crystal & space group & theory & result \\
\hline
La₂ZnCrO₆ & P1̄ & r2SCAN+U & occupation n_5d per La atom 1.1; La 5d-band center vs. VBM (occupied states) -3.09 eV; occupation n_4f per La atom 0.2; La 4f-band center vs. VBM (occupied states) -2.17 eV; occupation n_3d per Zn atom 9.9; Zn 3d-band center vs. VBM (occupied states) -4.73 eV \\
Cu$_{11}$As$_{3}$ & #38 & r2SCAN & occupation n_3d per Cu atom 9.8; band center ε_3d − E$_{F}$ of occupied Cu states -3.28 eV; occupation n_4s per As atom 1.8; band center ε_4s − E$_{F}$ of occupied As states -11.71 eV; occupation n_4p per As atom 4.1; band center ε_4p − E$_{F}$ of occupied As states -4.80 eV \\
Pt$_{3}$MgCa$_{3}$ & #63 & r2SCAN & occupation n_5d per Pt atom 9.4; band center ε_5d − E$_{F}$ of occupied Pt states -3.12 eV \\
TaMn4Zn & F-43m & r2SCAN & occupation n_5d per Ta atom 4.3; band center ε_5d − E$_{F}$ of occupied Ta states -2.34 eV; occupation n_3d per Mn atom 5.9; band center ε_3d − E$_{F}$ of occupied Mn states -2.37 eV; occupation n_3d per Zn atom 9.9; band center ε_3d − E$_{F}$ of occupied Zn states -7.30 eV \\
C7H8BiBr3Te & P21/c & r2SCAN+rVV10 & occupation n_5s per Te atom 1.7; Te 5s-band center vs. VBM (occupied states) -10.44 eV; occupation n_5p per Te atom 3.6; occupation n_4p per Br atom 5.4; Br 4p-band center vs. VBM (occupied states) -1.72 eV \\
CrW$_{2}$Ta$_{3}$ & #65 & r2SCAN & occupation n_5d per Ta atom 4.0; band center ε_5d − E$_{F}$ of occupied Ta states -2.20 eV; occupation n_5d per W atom 5.0; band center ε_5d − E$_{F}$ of occupied W states -2.12 eV; occupation n_3d per Cr atom 5.1; band center ε_3d − E$_{F}$ of occupied Cr states -1.62 eV \\
ordered SrIn$_{0.25}$Ga$_{0.75}$ & #25 & r2SCAN & occupation n_5s per In atom 1.4; band center ε_5s − E$_{F}$ of occupied In states -5.19 eV; occupation n_5p per In atom 2.8; band center ε_5p − E$_{F}$ of occupied In states -1.32 eV; occupation n_4s per Ga atom 1.4; band center ε_4s − E$_{F}$ of occupied Ga states -5.81 eV \\
SnCoY$_{4}$ & #15 & r2SCAN & occupation n_4d per Y atom 2.1; band center ε_4d − E$_{F}$ of occupied Y states -1.51 eV; occupation n_3d per Co atom 7.8; band center ε_3d − E$_{F}$ of occupied Co states -1.89 eV; occupation n_5s per Sn atom 1.4; band center ε_5s − E$_{F}$ of occupied Sn states -7.49 eV \\
Ba2CaYSe4 & P2/m & r2SCAN+rVV10 & occupation n_5p per Ba atom 6.0; band center ε_5p − E$_{F}$ of occupied Ba states -14.51 eV; occupation n_4d per Y atom 2.0; occupation n_4p per Se atom 5.2; band center ε_4p − E$_{F}$ of occupied Se states -4.07 eV \\
Bi$_{2}$CuO$_{7}$S & #15 & r2SCAN+U & occupation n_6s per Bi atom 1.8; Bi 6s-band center vs. VBM (occupied states) -8.22 eV; occupation n_6p per Bi atom 1.3; Bi 6p-band center vs. VBM (occupied states) -3.53 eV; occupation n_3d per Cu atom 9.2; Cu 3d-band center vs. VBM (occupied states) -3.10 eV \\
In$_{2}$Cu & #225 & r2SCAN & occupation n_3d per Cu atom 9.7; band center ε_3d − E$_{F}$ of occupied Cu states -3.56 eV; occupation n_5s per In atom 1.2; band center ε_5s − E$_{F}$ of occupied In states -5.64 eV; occupation n_5p per In atom 2.1; band center ε_5p − E$_{F}$ of occupied In states -3.41 eV \\
MnBaP$_{2}$Se$_{8}$ & #147 & r2SCAN+rVV10 & occupation n_5p per Ba atom 6.0; band center ε_5p − E$_{F}$ of occupied Ba states -12.65 eV; occupation n_3d per Mn atom 5.4; band center ε_3d − E$_{F}$ of occupied Mn states -3.44 eV; occupation n_3p per P atom 3.0; occupation n_4p per Se atom 4.5 \\
Sn$_{3}$AgPd$_{4}$Ba$_{2}$ & #115 & r2SCAN & occupation n_5p per Ba atom 6.0; band center ε_5p − E$_{F}$ of occupied Ba states -13.50 eV; occupation n_4d per Pd atom 9.4; band center ε_4d − E$_{F}$ of occupied Pd states -2.94 eV; occupation n_4d per Ag atom 9.9; band center ε_4d − E$_{F}$ of occupied Ag states -4.58 eV \\
ordered Ba$_{0.5}$Sr$_{0.5}$In & #25 & r2SCAN & occupation n_5p per Ba atom 5.9; band center ε_5p − E$_{F}$ of occupied Ba states -14.04 eV; occupation n_5s per In atom 1.6; band center ε_5s − E$_{F}$ of occupied In states -5.11 eV; occupation n_5p per In atom 2.7; band center ε_5p − E$_{F}$ of occupied In states -1.29 eV \\
SnBeN$_{2}$ & #122 & r2SCAN & occupation n_5s per Sn atom 1.0; Sn 5s-band center vs. VBM (occupied states) -7.56 eV; occupation n_5p per Sn atom 1.2; Sn 5p-band center vs. VBM (occupied states) -3.28 eV; occupation n_2p per N atom 4.2; N 2p-band center vs. VBM (occupied states) -2.71 eV \\
Pt$_{2}$TiHfCa & #119 & r2SCAN & occupation n_5d per Hf atom 3.2; band center ε_5d − E$_{F}$ of occupied Hf states -2.82 eV; occupation n_3d per Ti atom 2.9; band center ε_3d − E$_{F}$ of occupied Ti states -2.14 eV; occupation n_5d per Pt atom 8.9; band center ε_5d − E$_{F}$ of occupied Pt states -4.40 eV \\